DFT results

At the r2SCAN with HSE06 band edges level, a vacancy on the Al sublattice (V(Al)) in pyrope (Mg3Al2Si3O12) (defect formation energy minimized over growth conditions) shows a defect formation energy at mid-gap of 2.49 eV.
According to r2SCAN with HSE06 band edges, a Cr atom occupying a Zn lattice site (Cr(Zn)) in chalcopyrite ZnSiP2 (I-42d, tetragonal) has a ZPL (e⁻ capture at q = +1) of 1.36 eV, a structural relaxation energy after a defect of charge +1 captures an electron of 0.14 eV, a mean phonon energy ħω for electron capture at q = +1 of 41 meV, a lower-bound estimate of the Huang–Rhys parameter S for electron trapping in charge state +1 of 3.5, a classical activation energy for non-radiative electron capture by a centre of charge +1 of 2.54 eV and a luminescence peak if a centre of charge +1 captures an electron radiatively of 1.21 eV.
At the r²SCAN level, a neutral vacancy on the Y sublattice (V(Y)) in orthorhombic intermetallic YPd2Ga (Pnma, orthorhombic) (Y-rich conditions) shows an unrelaxed formation energy E_f of 3.89 eV and a ΔM_tot of 0.0 μB.
At the r2SCAN with HSE06 band edges level, As on Ga's site in Ga5As3S3 (Pmm2) (site 1a at 0 0 0) (remark: further charges may be stable) shows a PL band width W(300 K) for hole capture by the 0 state of 0.24 eV.
According to HSE06, a Sr atom occupying a Zr lattice site (Sr(Zr)) in monoclinic ZrO2 (P21/c, monoclinic) has a metastable (2−/−) defect level above the top of the valence band of 1.05 eV and a metastable (2−/−) defect level below the bottom of the conduction band of 4.16 eV.
According to r²SCAN, the (001) surface of Ti8N5 (P-4m2) (ending in Ti over 2 N and, on the other side, ending in Ti2N over Ti and N) has a surface energy averaged over both terminations of 1.82 J m-2 and a mean direction-averaged surface stress (tensile positive) of 4.9 N/m.
According to r2SCAN+rVV10 with HSE06 band edges, C on Sb's site in wurtzite AlSb (P63mc) (in the growth that favours it most) has a defect formation energy at mid-gap of 1.39 eV.
According to r²SCAN, tetragonal CoGa2S4 (cobalt gallium sulfide) (I-4, tetragonal) has an enthalpy of formation of -0.7 eV per atom.